First-principles data

Formula & Symmetry & Theory & Result \\
\hline
Sn2PS & #123 & r²SCAN & average volume per atom 22.8 Å³ per atom \\
Rh2Ge3Te3 & R-3 & HSE06 & calculated VBM–CBM gap 0.72 eV \\
KLiTe & #187 & DD-RSH-CAM with spin-orbit coupling & calculated VBM–CBM gap 3.55 eV \\
Cs4TeS5 & #1 & HSE06 & calculated VBM–CBM gap 2.24 eV \\